ordered Cd₀.₅Hg₀.₅Se₀.₅Te₀.₅ in #156 by r²SCAN+D3(BJ) => calculated HOMO-LUMO energy gap ΔEHL 0.000 eV
Hf₂ZnN(112̄0) in #166, 8.0 Å slab by r²SCAN+SOC => calculated band gap 0.00 eV
CoCr2Se4 in C2/m by DFT-r2SCAN => N(E) within ~0.2 eV of EF 0.380 states/eV per atom, spin polarization P close to the Fermi level 47.05 %, maximum local spin moment 3.076 Bohr magnetons
HfTiZnGa in I-4m2, (100) surface, 4.1 Å film by PET-OMAD-S (machine-learned potential) => specific surface energy 1.69 J/m^2